Simulation summary

ωB97M-V//ωB97X-D3(BJ) gives gaseous Si(SiH3)⁻ (triplet, anion of: (silyl)silicon) (remark: the singlet is spin-contaminated, so the true gap is probably about twice this) an electronic energy difference (singlet minus triplet) of 0.29 eV. PBE0-D3(BJ)//ωB97X-D3(BJ) predicts that gaseous CoCp(CO)(NH3) (name: ammine(carbonyl)(cyclopentadienyl)cobalt) (remark: a ground state's spin is unsure) has an electronic energy difference (singlet minus triplet) of 0.14 eV. ωB97M-V//ωB97X-D3(BJ) gives gaseous NiH2 (name: nickel dihydride) (remark: a ground state's spin is unsure) an electronic energy difference (singlet minus triplet) of 0.17 eV. B2GP-PLYP-D3(BJ)//ωB97X-D3(BJ) gives gaseous MoF2Cl2 (name: dichlorodifluoromolybdenum) (remark: the singlet is spin-contaminated, so the true gap is probably about twice this) an electronic energy difference (singlet minus triplet) of 0.38 eV. B2GP-PLYP-D3(BJ)//ωB97X-D3(BJ) predicts that gaseous NiCl2(NH3) (name: amminedichloronickel) (remark: the singlet is spin-contaminated, so the true gap may differ much) has an electronic energy difference (singlet minus triplet) of 0.57 eV. B2GP-PLYP-D3(BJ)//ωB97X-D3(BJ) predicts that gaseous Ti(C5Me5)⁻ (triplet, anion of: (pentamethylcyclopentadienyl)titanium) (remark: the singlet is spin-contaminated, so the true gap is probably about twice this; a ground state's spin is unsure) has an electronic energy difference (singlet minus triplet) of 0.42 eV. PBE0-D3(BJ)//ωB97X-D3(BJ) predicts that gaseous RhF2(OH) (name: difluoro(hydroxo)rhodium) has an electronic energy difference (singlet minus triplet) of 0.33 eV. PBE0-D3(BJ)//ωB97X-D3(BJ) predicts that gaseous IrF5 (name: iridium pentafluoride) (remark: the singlet is spin-contaminated, so the true gap is probably about twice this) has an electronic energy difference (singlet minus triplet) of 0.27 eV. PBE0-D3(BJ)//ωB97X-D3(BJ) predicts that gaseous P(OMe) (name: methoxophosphorus) (remark: the singlet is spin-contaminated, so the true gap is probably about twice this) has an electronic energy difference (singlet minus triplet) of 0.25 eV. B2GP-PLYP-D3(BJ)//ωB97X-D3(BJ) gives gaseous TeCl⁺ (triplet, cation of: tellurium monochloride) (remark: the singlet is spin-contaminated, so the true gap is probably about twice this) an electronic energy difference (singlet minus triplet) of 0.33 eV. B2GP-PLYP-D3(BJ)//ωB97X-D3(BJ) gives gaseous WHCl4⁻ (triplet, anion of: tetrachlorohydridotungsten) (remark: the singlet is spin-contaminated, so the true gap is probably about twice this) an electronic energy difference (singlet minus triplet) of 0.34 eV. r2SCAN-D4//ωB97X-D3(BJ) predicts that gaseous TaCl2⁻ (triplet, anion of: tantalum dichloride) (remark: the singlet is spin-contaminated, so the true gap is probably about twice this; a ground state's spin is unsure) has an electronic energy difference (singlet minus triplet) of -0.10 eV. r2SCAN-D4//ωB97X-D3(BJ) predicts that gaseous RuF(CO)⁻ (triplet, anion of: carbonylfluororuthenium) (remark: the singlet is spin-contaminated, so the true gap is probably about twice this) has an electronic energy difference (singlet minus triplet) of 0.36 eV. B2GP-PLYP-D3(BJ)//ωB97X-D3(BJ) gives gaseous CuCl(OH)⁺ (triplet, cation of: chloro(hydroxo)copper) (remark: the singlet is spin-contaminated, so the true gap is probably about twice this; a ground state's spin is unsure; an electronic state is unsure) an electronic energy difference (singlet minus triplet) of -1.00 eV. PBE0-D3(BJ)//ωB97X-D3(BJ) gives gaseous RhOF (name: fluorooxorhodium) (remark: the singlet is spin-contaminated, so the true gap is probably about twice this) an electronic energy difference (singlet minus triplet) of 0.19 eV. r2SCAN-D4//ωB97X-D3(BJ) predicts that gaseous NiF(acac) (name: (acetylacetonato)fluoronickel) (remark: the singlet is spin-contaminated, so the true gap may differ much) has an electronic energy difference (singlet minus triplet) of 0.31 eV. B2GP-PLYP-D3(BJ)//ωB97X-D3(BJ) predicts that gaseous Sn(dmamp)⁻ (triplet, rearranged, anion of: (1-dimethylamino-2-methyl-2-propoxo)tin) (remark: the singlet is spin-contaminated, so the true gap is probably about twice this) has an electronic energy difference (singlet minus triplet) of 0.21 eV. B2GP-PLYP-D3(BJ)//ωB97X-D3(BJ) gives gaseous SeOBr⁻ (triplet, anion of: bromooxoselenium) (remark: a ground state's spin is unsure) an electronic energy difference (singlet minus triplet) of 0.13 eV. r2SCAN-D4//ωB97X-D3(BJ) gives gaseous TaF2⁻ (triplet, anion of: tantalum difluoride) (remark: the singlet is spin-contaminated, so the true gap is probably about twice this; a ground state's spin is unsure) an electronic energy difference (singlet minus triplet) of -0.10 eV. PBE0-D3(BJ)//ωB97X-D3(BJ) predicts that gaseous NiCl2(SMe2) (name: dichloro(dimethyl sulfide)nickel) (remark: the singlet is spin-contaminated, so the true gap may differ much) has an electronic energy difference (singlet minus triplet) of 0.40 eV. ωB97M-V//ωB97X-D3(BJ) predicts that gaseous Zr(OH)2 (name: dihydroxozirconium) (remark: the singlet is spin-contaminated, so the true gap may differ much; a ground state's spin is unsure) has an electronic energy difference (singlet minus triplet) of -0.05 eV. r2SCAN-D4//ωB97X-D3(BJ) gives gaseous GeEt⁻ (triplet, anion of: ethylgermanium) (remark: the singlet is spin-contaminated, so the true gap is probably about twice this) an electronic energy difference (singlet minus triplet) of 0.19 eV. ωB97M-V//ωB97X-D3(BJ) gives gaseous IrOBr2⁻ (triplet, anion of: dibromooxoiridium) (remark: the singlet is spin-contaminated, so the true gap is probably about twice this) an electronic energy difference (singlet minus triplet) of 0.16 eV. B2GP-PLYP-D3(BJ)//ωB97X-D3(BJ) predicts that gaseous Nb(NtBu)(NEt2) (name: (tert-butylimido)(diethylamido)niobium) (remark: the singlet is spin-contaminated, so the true gap may differ much; a ground state's spin is unsure) has an electronic energy difference (singlet minus triplet) of 0.04 eV.